DFT results

When KScO2 (P63/mmc) is calculated with r2SCAN+D3(BJ)-ATM, the calculated band-gap energy is 4.30 eV.